{"compound": "C", "space_group": "Fd-3m", "system": "O on C's site next to Sn on C's site, charge 0, Cs symmetry, atom: the defect's O, with 2 C and 1 Sn as neighbours", "method": "PBEsol at r²SCAN's lattice", "largest wavenumber from the one-atom partial Hessian (rest of the lattice frozen) [1/cm]": 899}
{"compound": "amorphous Ga-Zn oxide (Ga:Zn = 1:1)", "system": "Zn atom (bonded to 4 O; 3.24 Å from the defect) at an O vacancy holding one H (charge -1; as H on metal; the missing O was bonded to 1 Ga and 3 Zn; nearest metals Ga at 1.8 Å, Zn at 2.6 Å, Zn at 2.6 Å, Zn at 2.7 Å and Ga at 2.8 Å)", "method": "HSE06 on r²SCAN geometries", "remark": "such values missed their lab check; a learned potential made the glass; metals trap two of the electrons; includes a lasting rearrangement of the glass; the sign means little, as η is near 1", "nuclear quadrupole coupling constant C_Q of ⁶⁷Zn [MHz]": -16.1}
{"compound": "non-crystalline Ga-Zn oxide of metal composition Ga:Zn = 1:5", "system": "O atom (bonded to 1 Ga and 2 Zn; 2.90 Å from the defect) at an O vacancy (charge 0; the missing O was bonded to 2 Ga and 1 Zn; nearest metals Ga at 1.3 Å, Ga at 1.5 Å, Zn at 2.6 Å, Zn at 3.1 Å and Zn at 3.1 Å)", "method": "LAK on r²SCAN geometries", "remark": "such values missed their lab check; a learned potential made the glass", "¹⁷O NMR quadrupolar coupling parameter C_Q [MHz]": 3.66}
{"compound": "zinc telluride", "space_group": "F-43m, #216", "system": "fully relaxed (111)[1-10] shear deformation", "method": "r2SCAN", "normal strain εn across the shear plane at γ = 42% [%]": -1.5, "normal strain εn across the shear plane at γ = 45.5% [%]": -1.7}